{"compound": "Ta_4 cluster on 1L-MoS2", "system": "most stable configuration found, no reaction with the surface", "method": "HSE06+D3(BJ)//r²SCAN+rVV10", "remark": "the same calculation in r2SCAN+rVV10 missed its lab check; a much lower form may have been missed; rests on an intact structure that is metastable against reacting with the surface", "reaction energy for dissociation into adsorbed fragments of 2 and 2 atoms [eV]": 6.40}